According to DFT (r2SCAN), ordered Hg0.4Cd0.6Se0.8Te0.2 in Imm2, #44 ((100) biaxial strain, ε = -2%) has a longest center-to-vertex distance in the Cd coordination polyhedron of 2.795 Å and a strain component in the direction normal to (100) of 2.086 %. At the DFT (r2SCAN) level, Cd2PtSn in Cmc21 shows a longest center-to-vertex distance in the Cd coordination polyhedron of 3.559 Å. At the hybrid DFT (HSE06) level, ordered CsCuCdSe1.5S0.5 in Cm, #8 (uniaxial [100] strain of +0.75%) shows a longest center-to-vertex distance in the Cd coordination polyhedron of 2.704 Å and a strain averaged over the two transverse directions of -0.214 %. At the hybrid DFT (HSE06) level, Ba2Cu2Cd2Te5 in P1, #1 shows a longest center-to-vertex distance in the Cd coordination polyhedron of 3.115 Å. According to hybrid DFT (HSE06), ordered Mg0.4Cd0.6S0.6Se0.4 in Imm2, #44 (uniaxial [001] strain of +1%) has a longest center-to-vertex distance in the Cd coordination polyhedron of 2.644 Å and a strain averaged over the two transverse directions of -0.403 %. At the DFT (r2SCAN) level, ordered Cd0.2Zn0.8O in Immm, #71 (uniaxial [010] strain of +3%) shows a longest center-to-vertex distance in the Cd coordination polyhedron of 2.300 Å and a strain averaged over the two transverse directions of -0.979 %. According to DFT (r2SCAN), ordered Cd0.2Hg0.2Zn0.6Se in Imm2, #44 ((001) biaxial strain, ε = +3%) has a longest center-to-vertex distance in the Cd coordination polyhedron of 2.651 Å and a strain component in the direction normal to (001) of -3.965 %.